Simulation summary

crystal, system, theory, remark, normalized out-of-plane polarization P/P_bulk in the middle of the film [%]
ferroelectric Pca2_1 HfO2(001) film sandwiched between Ti-terminated TiN(111) electrodes under short-circuit conditions, "8 cation planes thick, rock-salt TiN strained to fit the film, abrupt single-domain model, polarization counted from cubic fluorite, with 1/2 O removed for each outermost cation at its top interface, polarized toward the top interface", r2SCAN+rVV10, not checked against measurements, 88
"metal–ferroelectric–metal stack (P4mm KNbO3 (001) film, RhAl (001) electrodes with Rh termination, short-circuited)", "16 cation planes thick, ending in NbO2 below and KO above, CsCl-type RhAl strained to fit the film, abrupt single-domain model, polarized toward the top interface", r2SCAN+rVV10, "not checked against measurements; the electrode is strained by up to 5.6%; carriers spilled into the film in r2SCAN+rVV10, so barriers and fields reflect a pinned band edge, not the interface", 95
polar tetragonal (P4mm) PbTiO3(001) slab between the (001) faces of two short-circuited platinum electrodes, "17 cation planes thick, ending in PbO, fcc Pt strained to fit the film, abrupt single-domain model, with Ba in place of all the outermost cations at its top interface, polarized toward the top interface", r2SCAN+rVV10, "not checked against measurements; carriers spilled into the film in r2SCAN+rVV10, so barriers and fields reflect a pinned band edge, not the interface", 78